First-principles data

DFT (r2SCAN) predicts that the complex formed by a Mg atom occupying a Si lattice site and a Mg atom occupying a Si lattice site (Mg$_{\mathrm{Si}}$–Mg$_{\mathrm{Si}}$) in alpha-quartz silicon dioxide (in its lowest form at each charge) (remark: depends on the cell's size; not checked against measurements) has an Ω$_{rel}$ at q = 0 of 18.2 Å³, a formation energy sensitivity to equibiaxial tensile strain in the (001) plane for the defect with charge 0, ∂E$_{form}$/∂ε of -60 meV/%, a rate of change of the formation energy with uniaxial-stress tensile strain along [100], q = 0, lowest value over orientations of -62 meV/% and a dE_f/dε for uniaxial stress ∥ [100] (ε > 0 in tension, q = 0, max. over orientations) of 47 meV/%.